Computed values

- HfZrO4 in Pc, Al on Zr's site next to interstitial H, polar orthorhombic phase, Hf and Zr in alternate (001) planes, charge -1, spin 1/2, about C1 symmetry: HSE06 (remark: this charge is never the stable one) sum of Al atomic spin populations 0.00 electrons, sum of H atomic spin populations 0.01 electrons, sum of Hf atomic spin populations 0.14 electrons, sum of O atomic spin populations 0.31 electrons, sum of Zr atomic spin populations 0.54 electrons
- bond-breaking step HCOOH* → COOH* + H* on chlorine-precovered ruthenium (0001), 5.9 Cl nm⁻², A = 1.02 nm²: harmonic transition-state theory on r2SCAN+rVV10//rev-vdW-DF2 (remark: the same calculation in rev-vdW-DF2 missed its lab check on clean surfaces' barriers) 200 °C forward rate constant, log10(k/s⁻¹) 4.8, 300 °C forward rate constant, log10(k/s⁻¹) 6.1, 400 °C forward rate constant, log10(k/s⁻¹) 7.0, log10 of the site-normalized backward rate constant in s⁻¹ at unit coverages, 300 °C 3.0
- TaN in P-62m, #189, vacancy-mediated Bi diffusion, substitutional on the Ta site, paired with V_Ta: RPBE on r2SCAN geometries (remark: not checked against measurements; may not be converged with the cell's size) Eb(solute–vacancy), with Eb > 0 for attraction 0.08 eV
- amorphous multicomponent oxide with In, Ga and Zn cations in a mole ratio of 2:1:2, O atom (bonded to 2 In, 1 Ga and 1 Zn; 2.96 Å from the defect) at an O vacancy (charge 0; the missing O was bonded to 2 Ga and 1 Zn; nearest metals Ga at 1.3 Å, Zn at 1.9 Å, Ga at 2.7 Å, Zn at 2.8 Å and In at 3.4 Å): LAK on r2SCAN geometries (remark: such values missed their lab check; a learned potential made the glass; includes a lasting rearrangement of the glass) ¹⁷O quadrupolar coupling constant C_Q 2.15 MHz